Computed values

compound & case & functional & remark & result \\
\hline
the aqueous cleavage of the Si-H bond of Si-H at a corner of a ten-atom cage cut from silicon and capped with H, as on a (111) face (a cluster model of silicon) by water & 3 further explicit waters, in pure water, associative path & ωB97M-V/SMD//B3LYP-D4 & this method missed its lab check & ΔE$_{el}$(separated reactants → reactant complex) -21.7 kJ mol⁻¹; electronic energy ΔE of transition state 1 (2 hydrogen transfers and Si–O bond formation) referenced to the free reactants 69.6 kJ mol⁻¹; electronic energy of the intermediate adduct with respect to the isolated reactants 68.0 kJ mol⁻¹; electronic energy of the second transition state relative to the separated reactants (Si-H breaks and 2 H transfers) 110.2 kJ/mol; ΔE$_{el}$(separated reactants → product complex) -45.3 kJ mol⁻¹ \\
MoF$_{6}$ on Mo(110) with 10.7 preadsorbed H atoms per nm² & in-plane cell area 1.12 nm² & RPBE//rev-vdW-DF2 & the same calculation in rev-vdW-DF2 missed its lab check on clean surfaces; a bond is so stretched that an adsorbate may be little more than its pieces; an adsorbed state may be short-lived; a ligand has nearly left the adsorbed molecule; it binds differently on the clean surface & ΔE$_{ads}$ relative to the clean surface (positive = weaker adsorption) 0.80 eV \\